IrTi–a-HfO2 interface / r2SCAN (remark: a learned potential made the glass) / work function of the parted electrode 3.57 eV / unrelaxed work of separation 3.34 J/m²
Ta3Rh on amorphous HfO2 / r2SCAN (remark: a learned potential made the glass) / work function of the parted electrode 4.03 eV / unrelaxed work of separation 3.29 J/m²
NbSi3 on amorphous ZrO2 / r2SCAN (remark: a learned potential made the glass) / work function of the parted electrode 4.67 eV / unrelaxed work of separation 1.64 J/m²
InNi on amorphous ZrO2 / r2SCAN (remark: a learned potential made the glass) / work function of the parted electrode 4.10 eV / unrelaxed work of separation 0.474 J/m²
Lu3Au–a-HfO2 interface / r2SCAN (remark: a learned potential made the glass) / work function of the parted electrode 3.17 eV / unrelaxed work of separation 3.84 J/m²
BaRu–a-ZrO2 interface / r2SCAN (remark: a learned potential made the glass) / work function of the parted electrode 2.36 eV / unrelaxed work of separation 2.19 J/m²
CdNi–a-HfSiO4 interface / r2SCAN (remark: a learned potential made the glass) / work function of the parted electrode 3.90 eV / unrelaxed work of separation 0.409 J/m²
Ir3Tc–a-ZrO2 interface / r2SCAN (remark: a learned potential made the glass) / work function of the parted electrode 4.91 eV / unrelaxed work of separation 2.04 J/m²
Os3Mn–a-Al2O3 interface / r2SCAN (remark: a learned potential made the glass) / work function of the parted electrode 4.81 eV / unrelaxed work of separation 1.61 J/m²
Bi3Co on amorphous HfSiO4 / r2SCAN (remark: a learned potential made the glass) / work function of the parted electrode 4.00 eV / unrelaxed work of separation 0.145 J/m²
AuCo–a-Al2O3 interface / r2SCAN (remark: a learned potential made the glass) / work function of the parted electrode 4.94 eV / unrelaxed work of separation 0.681 J/m²
Al3Ta–a-HfO2 interface / r2SCAN (remark: a learned potential made the glass) / work function of the parted electrode 4.18 eV / unrelaxed work of separation 2.03 J/m²
Pd3Hf–a-Al2O3 interface / r2SCAN (remark: a learned potential made the glass) / work function of the parted electrode 4.25 eV / unrelaxed work of separation 1.52 J/m²
Sc3Mo–a-HfO2 interface / r2SCAN (remark: a learned potential made the glass) / work function of the parted electrode 3.08 eV / unrelaxed work of separation 3.79 J/m²
Ru3Cu–a-Al2O3 interface / r2SCAN (remark: a learned potential made the glass) / work function of the parted electrode 4.39 eV / unrelaxed work of separation 1.50 J/m²
Pt3Sb on amorphous ZrO2 / r2SCAN (remark: a learned potential made the glass) / work function of the parted electrode 4.71 eV / unrelaxed work of separation 0.547 J/m²
AuBi–a-ZrO2 interface / r2SCAN (remark: a learned potential made the glass) / work function of the parted electrode 4.08 eV / unrelaxed work of separation 0.183 J/m²
Al3Cd–a-ZrO2 interface / r2SCAN (remark: a learned potential made the glass) / work function of the parted electrode 4.13 eV / unrelaxed work of separation 1.88 J/m²
Co3Zr–a-HfO2 interface / r2SCAN (remark: a learned potential made the glass) / work function of the parted electrode 3.58 eV / unrelaxed work of separation 2.84 J/m²
Ir3Lu–a-Al2O3 interface / r2SCAN (remark: a learned potential made the glass) / work function of the parted electrode 3.07 eV / unrelaxed work of separation 2.69 J/m²
AlTa on amorphous ZrO2 / r2SCAN (remark: a learned potential made the glass) / work function of the parted electrode 4.18 eV / unrelaxed work of separation 2.38 J/m²
Pt3Sn–a-HfO2 interface / r2SCAN (remark: a learned potential made the glass) / work function of the parted electrode 4.90 eV / unrelaxed work of separation 1.15 J/m²
Ir3Hf–a-Al2O3 interface / r2SCAN (remark: a learned potential made the glass) / work function of the parted electrode 4.18 eV / unrelaxed work of separation 2.30 J/m²
Nb3Ru–a-Al2O3 interface / r2SCAN (remark: a learned potential made the glass) / work function of the parted electrode 3.88 eV / unrelaxed work of separation 2.83 J/m²